Calculated properties

transition-state theory on HSE06-D3(BJ)//r2SCAN+rVV10 with a CCSD(T) cluster correction predicts that the etch step (*O)SiF3 + H2O(g) → *OH + SiF3(OH)(g) (H2O breaking the last Si-O back bond; once the site has reacted with 2 HF) on amorphous SiO2 with a surface concentration of 1.4 free –OH sites/nm² (reacting Si initially has nearest neighbors F at 1.56, 1.57 and 1.58 Å and O at 1.59 Å and loses its bond to the one at 1.59 Å, 1.45 nm² cell) (remark: r2SCAN+rVV10 missed its lab check on barriers; a higher saddle may lie on the way; one patch of a glass that a learned potential made; one site of one small amorphous model; the surface is metastable, as it has a lower form) has a log10(r/s⁻¹) for barrier crossing per vacant site from the gas at 1 Torr and 25 °C of -10.4, a log10(r/s⁻¹) for barrier crossing per vacant site from the gas at 1 Torr and 250 °C of -5.4, a log10(r/s⁻¹) for barrier crossing per vacant site from the gas at 1 Torr and 600 °C of -2.6, a log10 of the elementary-step rate constant in s⁻¹ from the adsorbed state at T = 25 °C of -7.8, a log10 of the elementary-step rate constant in s⁻¹ from the adsorbed state at T = 250 °C of 0.5 and a log10 of the elementary-step rate constant in s⁻¹ from the adsorbed state at T = 600 °C of 4.9. transition-state theory on rev-vdW-DF2//r2SCAN+rVV10 gives the etch step PF3(g) → F (on 1 Ga) + PF2 (on 1 As) (PF3 breaking its P-F bond) on bare GaAs(110) (1.35 nm² cell) (remark: not checked against measurements) a log10(r/s⁻¹) for barrier crossing per vacant site from the gas at 1 Torr and 25 °C of -3.1, a log10(r/s⁻¹) for barrier crossing per vacant site from the gas at 1 Torr and 250 °C of -1.1, a log10(r/s⁻¹) for barrier crossing per vacant site from the gas at 1 Torr and 600 °C of 0.1, a log10 of the elementary-step rate constant in s⁻¹ from the adsorbed state at T = 25 °C of 3.3, a log10 of the elementary-step rate constant in s⁻¹ from the adsorbed state at T = 250 °C of 7.1 and a log10 of the elementary-step rate constant in s⁻¹ from the adsorbed state at T = 600 °C of 9.2. transition-state theory on rev-vdW-DF2//r2SCAN+rVV10 predicts that the reaction H2O → OH* + H* (dissociative adsorption) on bare m-WO3(001) (A = 1.08 nm² per surface cell) (remark: r2SCAN+rVV10 missed its lab check on barriers) has a log10(rate/s⁻¹) per free site from the gas at 1 Torr, 200 °C of 0.0, a log10(rate/s⁻¹) per free site from the gas at 1 Torr, 300 °C of 0.3, a log10(rate/s⁻¹) per free site from the gas at 1 Torr, 400 °C of 0.5, a log10 k_ads→TS (k in s⁻¹) at 100 °C of -2.4, a log10 k_ads→TS (k in s⁻¹) at 200 °C of 0.8 and a log10 k_ads→TS (k in s⁻¹) at 300 °C of 2.8. transition-state theory on rev-vdW-DF2//r2SCAN+rVV10 predicts that the ligand transfer F* + HCOOH → HCOO* + HF, which hands HCOO to a top Al atom (originally bonded to 2 O and 2 F) on fluorinated α-Al2O3(0001) with 10.2 F/nm² (surface area of 1.37 nm² per cell) (remark: r2SCAN+rVV10 missed its lab check on barriers; a lower path may exist; the products lie above the transition state; the starting site has a lower form) has a log10(rate/s⁻¹) per free site, from the gas at 1 Torr and 350 °C of 3.3, a log10 k_ads→TS (s⁻¹) at 150 °C, adsorbed state as reactant of 0.0, a log10 k_ads→TS (s⁻¹) at 250 °C, adsorbed state as reactant of 2.5 and a log10 k_ads→TS (s⁻¹) at 350 °C, adsorbed state as reactant of 4.2. transition-state theory on r2SCAN+rVV10 gives the reaction Si-H* + VCl4 → Si-VCl3* + HCl (ligand exchange on a hydrogen-ended surface) on 2×1-reconstructed Si(100) with each dimer atom terminated by one H (A = 1.18 nm² per surface cell) (remark: not checked against measurements) a log10(rate/s⁻¹) per free site from the gas at 1 Torr, 100 °C of -10.4, a log10(rate/s⁻¹) per free site from the gas at 1 Torr, 200 °C of -8.0, a log10(rate/s⁻¹) per free site from the gas at 1 Torr, 300 °C of -6.4, a log10(rate/s⁻¹) per free site from the gas at 1 Torr, 400 °C of -5.2, a log10 k_ads→TS (k in s⁻¹) at 100 °C of -3.6 and a log10 k_ads→TS (k in s⁻¹) at 200 °C of -0.3. transition-state theory on r2SCAN+rVV10 predicts that the reaction NH3(g) + CH3* → NH2* + CH4(g) (exchange with a surface group; the molecule's H atom bonds to the surface group's C atom, and the rest of the molecule stays on the surface) at a surface Ga atom on otherwise clean GaN(10-10), with one Si atom in the nearest like top site that isn't bonded to the site (a neighbouring N bears H, 1.32 nm² cell) (remark: not checked against measurements; a barrierless path may exist; its electronic state is in doubt) has a log10(rate/s⁻¹) per free site from the gas at 1 Torr, 1100 °C of 4.8, a log10 k_ads→TS (k in s⁻¹) at 700 °C of 8.2, a log10 k_ads→TS (k in s⁻¹) at 900 °C of 9.1 and a log10 k_ads→TS (k in s⁻¹) at 1100 °C of 9.7. transition-state theory on rev-vdW-DF2//r2SCAN+rVV10 predicts that the etch step (*GeH)(*Si)2Si(OH) + H2O(g) → (*GeH)(*Si)Si(OH)2 + *SiH (H2O breaking the Si-Si back bond) on Si0.5Ge0.5(100) in which every dimer has its Si capped by OH and its Ge by H, on alternate sides of the row (initial Si coordination: O at 1.66, Si at 2.35, Si at 2.37, Ge at 2.47 Å, lateral cell area 1.22 nm²) (remark: r2SCAN+rVV10 missed its lab check on barriers; one random arrangement of the alloy) has a log10(rate/s⁻¹) per free site, from the gas at 1 Torr and 25 °C of -15.5, a log10(rate/s⁻¹) per free site, from the gas at 1 Torr and 250 °C of -8.1, a log10(rate/s⁻¹) per free site, from the gas at 1 Torr and 600 °C of -4.1, a log10 k_ads→TS (s⁻¹) at 25 °C, adsorbed state as reactant of -14.5, a log10 k_ads→TS (s⁻¹) at 250 °C, adsorbed state as reactant of -3.2 and a log10 k_ads→TS (s⁻¹) at 600 °C, adsorbed state as reactant of 2.7. transition-state theory on r2SCAN+rVV10 predicts that the reaction Si2Cl6(g) → Si2Cl5* + Cl* (dissociative adsorption; the two halves go to facing atoms of two dimer rows) at whichever two nearby dimer atoms give the lowest path (bare Ge and bare Ge) on bare germanium (001) wafer surface, 2×1 reconstructed (A = 2.56 nm² per surface cell) (remark: this method missed its lab check on barriers) has a log10(rate/s⁻¹) per free site from the gas at 1 Torr, 300 °C of 3.5, a log10(rate/s⁻¹) per free site from the gas at 1 Torr, 400 °C of 3.0, a log10(rate/s⁻¹) per free site from the gas at 1 Torr, 500 °C of 2.6, a log10 kIS→TS (k in s⁻¹, IS = start of the path) at 300 °C of 11.2, a log10 kIS→TS (k in s⁻¹, IS = start of the path) at 400 °C of 11.4 and a log10 kIS→TS (k in s⁻¹, IS = start of the path) at 500 °C of 11.5. transition-state theory on r2SCAN+rVV10 gives the ligand transfer F* + SiHCl(CH3)2 → H* + SiFCl(CH3)2, which hands H to a top In atom (originally bonded to 6 F) on InF3 (01-12) surface (surface area of 1.17 nm² per cell) (remark: this method missed its lab check on barriers; other bonds change too; the products lie above the transition state) a log10(rate/s⁻¹) per free site, from the gas at 1 Torr and 150 °C of 2.8, a log10(rate/s⁻¹) per free site, from the gas at 1 Torr and 250 °C of 2.4 and a log10(rate/s⁻¹) per free site, from the gas at 1 Torr and 350 °C of 2.1. transition-state theory on r2SCAN+rVV10 predicts that the ligand transfer F* + NbCl5 → Cl* + NbFCl4, which hands Cl to a top Li atom (originally bonded to 5 F) on LiF(100) (1.18 nm² cell) (remark: this method missed its lab check on barriers; a higher saddle may lie on the way; a lower path may exist; the products lie above the transition state) has a log10(rate/s⁻¹) per free site, from the gas at 1 Torr and 250 °C of 3.9, a log10(rate/s⁻¹) per free site, from the gas at 1 Torr and 350 °C of 3.4, a log10 k_ads→TS (s⁻¹) at 150 °C, adsorbed state as reactant of 2.8, a log10 k_ads→TS (s⁻¹) at 250 °C, adsorbed state as reactant of 4.7 and a log10 k_ads→TS (s⁻¹) at 350 °C, adsorbed state as reactant of 6.0. transition-state theory on HSE06-D3(BJ)//r2SCAN+rVV10 with a ωB97M-V cluster correction gives the reaction SiH3Cl(g) → SiH3* + Cl* (dissociative adsorption; SiH3 goes to the Ge atom and Cl to the Sn atom) at the two atoms of one dimer (bare Ge and bare Sn) on Ge(001)-(2×1):H surface, apart from the reacting sites (A = 2.56 nm² per surface cell) (remark: r2SCAN+rVV10 missed its lab check on barriers; a lower path may exist) a log10(rate/s⁻¹) per free site from the gas at 1 Torr, 300 °C of -0.5, a log10(rate/s⁻¹) per free site from the gas at 1 Torr, 400 °C of -0.1, a log10(rate/s⁻¹) per free site from the gas at 1 Torr, 500 °C of 0.2, a log10 k_ads→TS (k in s⁻¹) at 300 °C of 5.2, a log10 k_ads→TS (k in s⁻¹) at 400 °C of 6.3 and a log10 k_ads→TS (k in s⁻¹) at 500 °C of 7.1. transition-state theory on r2SCAN+rVV10 predicts that the reaction AsH3(g) + Cl* → AsH2* + HCl(g) (exchange with a surface group; the molecule's H atom bonds to the surface group's Cl atom, and the rest of the molecule stays on the surface) at a surface In atom on otherwise clean InSb(110) (a neighbouring Sb bears H, 1.80 nm² cell) (remark: not checked against measurements; a higher saddle may lie on the way; the barrier may be largely the molecule's release from another site) has a log10(rate/s⁻¹) per free site from the gas at 1 Torr, 300 °C of -7.8, a log10(rate/s⁻¹) per free site from the gas at 1 Torr, 400 °C of -6.2, a log10(rate/s⁻¹) per free site from the gas at 1 Torr, 500 °C of -5.0, a log10 k_ads→TS (k in s⁻¹) at 300 °C of -3.1, a log10 k_ads→TS (k in s⁻¹) at 400 °C of -0.7 and a log10 k_ads→TS (k in s⁻¹) at 500 °C of 1.1. transition-state theory on HSE06-D3(BJ)//r2SCAN+rVV10 gives the ligand transfer F* + TiCl4 → Cl* + TiFCl3, which hands Cl to a top Ca atom (originally bonded to 7 F) on CaF2 (111) surface (surface area of 1.52 nm² per cell) (remark: r2SCAN+rVV10 missed its lab check on barriers; a higher saddle may lie on the way; the products lie above the transition state) a log10(rate/s⁻¹) per free site, from the gas at 1 Torr and 350 °C of 4.4, a log10 k_ads→TS (s⁻¹) at 150 °C, adsorbed state as reactant of 3.9, a log10 k_ads→TS (s⁻¹) at 250 °C, adsorbed state as reactant of 5.4 and a log10 k_ads→TS (s⁻¹) at 350 °C, adsorbed state as reactant of 6.4. transition-state theory on ωB97M-V//r2SCAN+rVV10 predicts that the etch step PF3(g) → F (on 1 Ti) + PF2 (on 1 O and 1 Ti) (PF3 breaking its P-F bond) on clean TiO2-terminated (001) surface of tetragonal SrTiO3 (surface area of 1.21 nm² per cell) (remark: not checked against measurements) has a log10(rate/s⁻¹) per free site, from the gas at 1 Torr and 600 °C of 4.0. transition-state theory on r2SCAN+rVV10 predicts that the ligand transfer O* + SiF4 → O-SiF3* + F*, which hands F to a top Ti atom (originally bonded to 5 O) on clean (110) facet of rutile-structured TiO2 (surface area of 1.15 nm² per cell) (remark: not checked against measurements; sensitive to the slab's thickness) has a log10(rate/s⁻¹) per free site, from the gas at 1 Torr and 150 °C of 4.5, a log10(rate/s⁻¹) per free site, from the gas at 1 Torr and 250 °C of 3.9, a log10(rate/s⁻¹) per free site, from the gas at 1 Torr and 350 °C of 3.5, a log10 k_ads→TS (s⁻¹) at 150 °C, adsorbed state as reactant of 7.6, a log10 k_ads→TS (s⁻¹) at 250 °C, adsorbed state as reactant of 8.4 and a log10 k_ads→TS (s⁻¹) at 350 °C, adsorbed state as reactant of 9.0. transition-state theory on rev-vdW-DF2//r2SCAN+rVV10 gives the reaction N-SiHCl2* + N → N-SiCl2* + NH (hydrogen abstraction by a radical; following N-H* + SiHCl3 → N-SiHCl2* + HCl; the grafted Si is bonded to one NH of the surface) on β-Si3N4(0001) with respective NH2 and NH surface densities of 6.0 and 6.0 nm⁻² (in-plane supercell area of 1.50 nm²) (remark: not checked against measurements) a log10(r/s⁻¹) per free site from the gas at 1 Torr and 100 °C of 4.4, a log10(r/s⁻¹) per free site from the gas at 1 Torr and 200 °C of 4.5, a log10(r/s⁻¹) per free site from the gas at 1 Torr and 300 °C of 4.6, a log10(r/s⁻¹) per free site from the gas at 1 Torr and 400 °C of 4.7, a log10 surface reaction rate constant (s⁻¹, from the adsorbed state, 100 °C) of 10.2 and a log10 surface reaction rate constant (s⁻¹, from the adsorbed state, 200 °C) of 10.7. transition-state theory on rev-vdW-DF2//r2SCAN+rVV10 gives the etch step CCl4(g) → CCl3 (near the surface, with no covalent bond to it) + Cl (on 2 Zr), where the CCl3 is held as a cation (CCl4 breaking its C-Cl bond) on bare monoclinic ZrO2(001) (1.07 nm² cell) (remark: not checked against measurements; the saddle may be that of another motion; the surface is metastable, as it has a lower form) a log10(rate/s⁻¹) per free site, from the gas at 1 Torr and 25 °C of -1.9, a log10(rate/s⁻¹) per free site, from the gas at 1 Torr and 250 °C of -0.4, a log10(rate/s⁻¹) per free site, from the gas at 1 Torr and 600 °C of 0.6, a log10 k_ads→TS (s⁻¹) at 25 °C, adsorbed state as reactant of 1.8, a log10 k_ads→TS (s⁻¹) at 250 °C, adsorbed state as reactant of 6.4 and a log10 k_ads→TS (s⁻¹) at 600 °C, adsorbed state as reactant of 8.8. transition-state theory on rev-vdW-DF2//r2SCAN+rVV10 gives the reaction SbH3(g) → SbH2* + H* (dissociative adsorption; SbH2 goes to the In atom and H to the P atom) at two bonded surface atoms (bare In and bare P) on bare InP (110) surface (in-plane supercell area of 1.47 nm²) (remark: r2SCAN+rVV10 missed its lab check on barriers) a log10(r/s⁻¹) per free site from the gas at 1 Torr and 400 °C of -0.1, a log10(r/s⁻¹) per free site from the gas at 1 Torr and 550 °C of 0.5, a log10(r/s⁻¹) per free site from the gas at 1 Torr and 700 °C of 0.9, a log10 surface reaction rate constant (s⁻¹, from the adsorbed state, 400 °C) of 6.3, a log10 surface reaction rate constant (s⁻¹, from the adsorbed state, 550 °C) of 7.5 and a log10 surface reaction rate constant (s⁻¹, from the adsorbed state, 700 °C) of 8.3. transition-state theory on r2SCAN+rVV10 gives the reaction O-SnMe(NMe2)2* + H2O → O-SnMe(NMe2)(OH)* + HNMe2 (co-reactant's ligand exchange; following O-H* + SnMe(NMe2)3 → O-SnMe(NMe2)2* + HNMe2; the grafted Sn is bonded to one O of the surface) on hydroxylated bixbyite In2O3(111) surface with a bridging OH density of 3.4 nm⁻² (A = 1.78 nm² per surface cell) (remark: this method missed its lab check on barriers; the barrier may be largely the molecule's release from another site) a log10(rate/s⁻¹) per free site from the gas at 1 Torr, 200 °C of 5.0, a log10(rate/s⁻¹) per free site from the gas at 1 Torr, 300 °C of 4.4, a log10(rate/s⁻¹) per free site from the gas at 1 Torr, 400 °C of 3.9, a log10 k_ads→TS (k in s⁻¹) at 100 °C of 5.6, a log10 k_ads→TS (k in s⁻¹) at 200 °C of 7.2 and a log10 k_ads→TS (k in s⁻¹) at 300 °C of 8.2. transition-state theory on ωB97M-V//r2SCAN+rVV10 predicts that the ligand transfer O* + GeF4 → O-GeF3* + F*, which hands F to a top Mo atom (originally bonded to 6 O) on bare α-MoO3(010) (1.29 nm² cell) (remark: not checked against measurements; the slab may be too thin) has a log10(rate/s⁻¹) per free site, from the gas at 1 Torr and 150 °C of -6.7, a log10(rate/s⁻¹) per free site, from the gas at 1 Torr and 250 °C of -5.3, a log10(rate/s⁻¹) per free site, from the gas at 1 Torr and 350 °C of -4.3, a log10 k_ads→TS (s⁻¹) at 150 °C, adsorbed state as reactant of 0.7, a log10 k_ads→TS (s⁻¹) at 250 °C, adsorbed state as reactant of 2.7 and a log10 k_ads→TS (s⁻¹) at 350 °C, adsorbed state as reactant of 4.1. transition-state theory on HSE06-D3(BJ)//r2SCAN+rVV10 predicts that the reaction AsH3(g) + CH3* → AsH2* + CH4(g) (exchange with a surface group; the molecule's H atom bonds to the surface group's C atom, and the rest of the molecule stays on the surface) at a surface Ga atom on otherwise adsorbate-free GaSb(110) surface (H bonded to a neighbouring Sb, A = 1.58 nm² per cell) (remark: not checked against measurements) has a log10(rate/s⁻¹) per free site from the gas at 1 Torr, 400 °C of -0.3, a log10(rate/s⁻¹) per free site from the gas at 1 Torr, 550 °C of 0.1, a log10(rate/s⁻¹) per free site from the gas at 1 Torr, 700 °C of 0.4, a log10 k_ads→TS (k in s⁻¹) at 400 °C of 3.6, a log10 k_ads→TS (k in s⁻¹) at 550 °C of 5.1 and a log10 k_ads→TS (k in s⁻¹) at 700 °C of 6.1. transition-state theory on rev-vdW-DF2//r2SCAN+rVV10 gives the reaction O-SiH(NMe2)2* + H2O → O-SiH(NMe2)(OH)* + HNMe2 (co-reactant's ligand exchange; following O-H* + SiH(NMe2)3 → O-SiH(NMe2)2* + HNMe2; the grafted Si is bonded to one O of the surface) on hydroxylated monoclinic HfO2(-111), with 2.3 terminal OH and 2.3 bridging OH per nm² (1.31 nm² cell) (remark: r2SCAN+rVV10 missed its lab check on barriers; a higher saddle may lie on the way; the barrier may be largely the molecule's release from another site) a log10(r/s⁻¹) per free site from the gas at 1 Torr and 300 °C of 2.3, a log10(r/s⁻¹) per free site from the gas at 1 Torr and 400 °C of 2.1, a log10 surface reaction rate constant (s⁻¹, from the adsorbed state, 100 °C) of -1.6, a log10 surface reaction rate constant (s⁻¹, from the adsorbed state, 200 °C) of 1.3, a log10 surface reaction rate constant (s⁻¹, from the adsorbed state, 300 °C) of 3.1 and a log10 surface reaction rate constant (s⁻¹, from the adsorbed state, 400 °C) of 4.4.